α-cristobalite SiO2(101) with 4.9 single silanols per nm², reaction O-HfCl3* + H2S → O-HfCl2(SH)* + HCl (co-reactant's ligand exchange; following O-H* + HfCl4 → O-HfCl3* + HCl; the grafted Hf is bonded to one O and one OH of the surface), 1.63 nm² cell | r2SCAN+rVV10 | ZPE correction to the adsorption energy of the unreacted adsorbed state 0.09 eV | zero-point energy correction to the reaction energy from the separated reactants to the separated products -0.01 eV
H-covered (0001) surface of AlN, reaction NH2(g) + H* → NH3(g) (abstraction by a radical) at a surface Al atom, θ_H = 0.75 ML, cell area 1.00 nm² | r2SCAN+rVV10 | ZPE correction to the adsorption energy of the unreacted adsorbed state 0.14 eV | zero-point energy correction to the reaction energy from the separated reactants to the separated products 0.21 eV
dimer-reconstructed Si(100)-(2×1) surface with each dimer atom capped by one Br, etch step (*Si)2SiBr2 + HBr(g) → (*Si)SiBr3 + *SiH (HBr breaking the Si-Si back bond; once the site has reacted with 1 Br2), A = 1.18 nm² per surface cell | r2SCAN+rVV10 (remark: includes the strain of a crowded layer; one ligand starts as a bridge to another atom) | ZPE correction to the adsorption energy before reaction 0.03 eV
amorphous HfO2 film surface carrying 6.7 fluorine atoms per nm², ligand transfer F* + HI → I* + HF, which hands I to a top Hf atom (originally bonded to 5 F and 1 O), A = 1.19 nm² per surface cell | r2SCAN+rVV10 (remark: one patch of a glass that a learned potential made; the surface is metastable, as it has a lower form) | ZPE correction to the adsorption energy before reaction 0.03 eV | zero-point energy correction to the reaction energy, from separated reactants to separated products 0.06 eV
β-Si3N4(0001), surface coverage 6.0 NH2 nm⁻² and 6.0 NH nm⁻², reaction N-H* + AlCl3 → N-AlCl2* + HCl (first ligand exchange), lateral cell area of 1.50 nm² | r2SCAN+rVV10 | ZPE correction to the adsorption energy of the unreacted adsorbed state 0.03 eV | zero-point energy correction to the reaction energy from the separated reactants to the separated products -0.13 eV